Simulation summary

formula & space group & system & theory & remark & electron band mass [m_e] \\
\hline
HNaO₆Ta₂ & R3 & - & GGA-PBE & doubtful & 1.96 \\
GaH₄Na & P4₂/nmc & - & AM05 & - & 0.45 \\
H₈Li₃N₄Na & C2 & - & r²SCAN & - & 0.53 \\
GaSe & - & 2D form & GGA-PBEsol & - & 0.15 \\
SnSi5C6 & Cm & -3% biaxial strain in the (001) plane & GGA-PBE & - & 0.29 \\
GeO₈Si₂Ti & Immm & +1% biaxial strain in the (100) plane & r²SCAN & - & 1.14 \\
O₆Pb₂TiZr & P4/mbm & - & LDA+U & doubtful & 0.77 \\
LaO₆RbSn₂ & P4/mmm & -0.75% biaxial strain in the (100) plane & GGA-PBEsol & - & 0.21 \\